Calculated properties

LDA gives monolayer α-In2Se3-type Ga2Se2Te whose planes run Se, Ga, Se, Ga, Te from the bottom (reversed state with the fourfold cation uppermost, in-plane lattice held at the polar value, polar state having the fourfold cation beneath) (remark: not checked against measurements; the gap closes away from the polar form, so it's sensitive to the k-mesh) an energy difference ΔE with respect to the polar phase of 30.10 meV per 5-atom cell.

r2SCAN+rVV10 gives a wurtzite GaN (0001) slab model (space group P63mc, 3 cation layers, no substrate) (2×2 periodicity, ion pairs adsorbed at 3 per 35 Å², OH⁻ on the positive side and H⁺ on the negative side) (remark: not checked against measurements) an average cation–NH bond length for 3-fold coordinated NH on the positive polar surface of 2.05 Å, a mean q_Bader of NH bound to 3 cations (P+ surface) of -1.05 e, an average cation–NH2 bond length for 2-fold coordinated NH2 on the positive polar surface of 2.06 Å and a mean q_Bader of NH2 bound to 2 cations (P+ surface) of -0.54 e.

HISS predicts that defect complex of an oxygen vacancy and an added sulfur atom near the a-La2O3/a-SiO2 heterointerface (z = 0.5 Å into amorphous La2O3, with z = 0 at interface 1) (remark: one site in one model; a metastable level in HSE06; includes a wider rearrangement of the stack; the same calculation in HSE06 missed its lab check) has a thermodynamic transition level ε(+2/+1) relative to the valence band maximum of amorphous La2O3 of 2.98 eV.

PBEsol on HSE06 geometries predicts that Mn substituting for B (Mn_B) in c-boron nitride (charge -1, spin 5/2, about Td symmetry, nucleus: Mn with 4 N at 1.86 Å, part of the defect and with the most spin) (remark: not checked against measurements) has a manganese-55 quadrupolar coupling constant of 0.00 MHz.

ωB97X-D3(BJ) gives the gas-phase abstraction Ru(CH3)Cp(CO)2 + NH2 → Ru(CH2)Cp(CO)2 + NH3 a ΔSr(T = 298 K, P = 1 bar) of 13.9 J/(mol K) and a zero-point energy difference (products minus reactants) of 2.5 kJ/mol.

rev-vdW-DF2//r2SCAN+rVV10 predicts that the reaction PH3(g) → PH2* + H* (dissociative adsorption; PH2 goes to the Al atom and H to the Sb atom) at two bonded surface atoms (bare Al and bare Sb) on clean (110) surface of AlSb (1.61 nm² simulation cell) (remark: r2SCAN+rVV10 missed its lab check on barriers) has a forward reaction barrier from the adsorbed state of 1.23 eV, a transition-state energy relative to the separated reactants of 0.38 eV and a ΔE‡_rev of 0.53 eV.

rev-vdW-DF2 with spin-orbit coupling gives 4L GaS (AbbA/BaaB/AccA/CaaC) (site letters run upward through the stack, cations lowercase and anions uppercase) (remark: not checked against measurements) an average electrostatic potential at the atoms of layer 2 relative to those of layer 1 (layers numbered from the bottom) of 7.5 mV, an average electrostatic potential at the atoms of layer 3 relative to those of layer 2 (layers numbered from the bottom) of -16.6 mV and an average electrostatic potential at the atoms of layer 4 relative to those of layer 3 (layers numbered from the bottom) of -7.6 mV.

PBEsol gives As diffusing interstitially in rhombohedral lanthanum aluminium oxide (R-3c) (path: the lowest for long-range travel, charge -1) (remark: depends on the cell's size; not checked against measurements) a migration barrier of 1.14 eV.

HSE06 on r2SCAN geometries gives an O atom (neighbours Ga at 1.99 Å (which has 5 O), In at 2.15 Å (5 O), In at 2.18 Å (6 O), In at 2.45 Å (5 O); 2.8 Å from the defect) at an O vacancy (charge +2; the missing O was bonded to 3 In; nearest metals In at 2.7 Å, In at 2.7 Å, Ga at 2.8 Å, In at 2.9 Å and In at 3.2 Å) in amorphous In-Ga oxide (In:Ga = 1:1) (remark: such values missed their lab check; a learned potential made the glass) a ¹⁷O quadrupole coupling C_Q (eQV_zz/h) of 4.20 MHz and an EFG asymmetry parameter η of 0.52.

r2SCAN+rVV10 predicts that ZrO2 (polar orthorhombic, No. 29) doped with Mg and Mo on 6.25% and 6.25% of the cation sites respectively (0 GPa, Zr28Mg2Mo2O64 quasirandom supercell, single configuration, single domain, 1-axis on the long axis, 3-axis on the polarization vector as defined from cubic fluorite) has a clamped-ion piezoelectric constant e33 of 0.63 C/m2, a piezoelectric tensor component e33, internal-displacement contribution of -2.59 C/m2 and a frozen-ion elastic constant C33 of 424 GPa.

LAK with a full core hole on r2SCAN geometries gives an O atom (neighbours Ga at 1.84 Å (which has 4 O), In at 2.02 Å (6 O), In at 2.10 Å (6 O); 2.98 Å from the defect) at an O vacancy (charge 0; the missing O was bonded to 2 Ga and 1 Zn; nearest metals Ga at 1.5 Å, Ga at 1.7 Å, Zn at 2.1 Å, Ga at 3.2 Å and In at 3.5 Å) in amorphous In-Ga-Zn oxide (In:Ga:Zn = 10:1:1) (remark: such values missed their lab check; a learned potential made the glass; it may ionize in a larger cell) an O K-edge XAS onset shift vs. the same atom in the defect-free structure of -0.39 eV and a defect-induced shift of the same atom's O K-edge absorption centroid of 0.42 eV.

CCSD(T)//ωB97X-D3(BJ) gives the gas-phase dissociative ionization e⁻ + GaMe2(SiMe3) → GaMe2⁺ + SiMe3 + 2 e⁻ (remark: not checked against measurements) a thermochemical threshold at 0 K of 8.95 eV.

r²SCAN predicts that gold interstitial in amorphous Ru80P20 (seeded in the largest open-volume sites and relaxed, site-averaged) (remark: a learned potential made the glass) has a q_Bader(Au) at the lowest-barrier saddle point of -0.33 e, a Bader volume of Au at the saddle point of the lowest-barrier hop of 17.7 Å^3, an Au magmom at the transition state of the easiest hop of 0 Bohr magnetons and a first-neighbor distance of Au at the saddle of the hop with the lowest activation energy of 2.45 Å.

PBEsol ΔSCF on r2SCAN geometries predicts that a H interstitial defect next to La substituting for Zr (H_i–La_Zr) in ordered Hf0.5Zr0.5O2 (Pc) (polar orthorhombic phase, Hf and Zr in alternate (001) planes, charge 0, atom: O with 1 H at 0.97 Å, 1 Zr at 2.13 Å, 1 Hf at 2.24 Å and 1 La at 2.47 Å, 1.0 Å from the defect) (remark: such values missed their lab check) has an O 1s core-level shift relative to the same site in the perfect crystal of 2.03 eV and an O 1s core-level binding energy shift relative to the average over O sites in the perfect crystal of 1.80 eV.

HSE06 on r2SCAN geometries gives Cd-substituted InAlP2 (P-4m2, 6.25% of Al atoms replaced, dopant density 6.8×10²⁰ cm⁻³) (ordered alloy supercell, periodic charge-neutral doping, pristine r2SCAN lattice constants, SOC not included) (remark: not checked against measurements) a VBM position above EF of 0.182 eV and an energy difference between the conduction band edge and the Fermi level (Ec − EF) of 2.407 eV.

optB88-vdW//rev-vdW-DF2 gives HCO coadsorbed with acac on Rh(111) (acac preadsorbed at 1.3 nm⁻²) (1.57 nm² cell, acac: acetylacetonate) (remark: the same calculation in rev-vdW-DF2 missed its lab check on clean surfaces; an adsorbed state may be short-lived; the clean surface's cell may differ in width) a shift in adsorption energy vs. the clean surface (positive if weaker) of -0.04 eV.